Simulation summary

With DFT-PBEsol, we obtain for CoCu5 (#123) a magnetic moment per atom of 0.28 μB per atom. Calculations on Ba2Cu2MnO2Se2 (#139) with DFT-r2SCAN yield a magnetic moment per atom of 0.55 μB per atom. Calculations on FeTaTe3 (P21/m) (spins alternating (010) planes) with HSE06+D3(BJ) yield a magnetic moment per atom of 0.00 μB per atom. Calculations on BSe (boron monoselenide) (#166) (at p = 1 GPa) with HSE06+D3 yield a unit cell dimension a of 3.225 Å, a cell parameter along the c axis of 21.02 Å, a mass density of 4.725 g/cm³, an average nearest-neighbour interatomic distance of 1.877 Å, a minimum first-shell distance around Se of 2.072 Å and a longest Se–X distance (X = first-shell neighbor) of 2.072 Å.